DFT results

compound	symmetry	case	functional	V/N [Å^3/atom]
FeMoO3	Pnma, No. 62	-	r2SCAN+U	12
Li2Be4In5Al5Si8N24	P1	-	HSE06 hybrid DFT	10
YHf3N5	C2/m, No. 12	-	r2SCAN meta-GGA	13
Tl2Mg3PdO8	R-3m, No. 166	-	r2SCAN meta-GGA	12
Zr5Bi2As	I4/mcm, No. 140	spin-paired calculation	r2SCAN+rVV10	22
BaLaSbO5	P-1	-	r2SCAN meta-GGA	16
Ba2Ca3O5	R-3m	-	r2SCAN meta-GGA	17
ordered MgTe0.8S0.2	P2_1, No. 4	-	r2SCAN+rVV10	31